Computed values

| compound | space group | case | theory | remark | result |
|---|---|---|---|---|---|
| C4H11NO2Se | Pmn21 | on the lattice of C4H11NO2S | r2SCAN+D3(BJ) | - | hole effective mass mh* harmonically averaged over directions 1.330 m_0 |
| RbKCdO2 | #107 | biaxially strained by +1.5% in the (001) plane | mBEEF | - | atomic volume 25 Å^3/atom |
| PNO2F6 | #12 | pressure: 1 GPa | DFT-LDA | doubtful | hole effective mass mh* harmonically averaged over directions 5.234 m_0 |
| BaSrCa4P4 | C2/m | - | GGA-PBEsol | - | computed Eg (direct) 1.530 eV |